First-principles data

r2SCAN+rVV10 predicts that an In atom (bonded to 3 Br) of gaseous indium tribromide (InBr3) (single molecule in vacuum) has a bond length In-Br of 2.44 Å.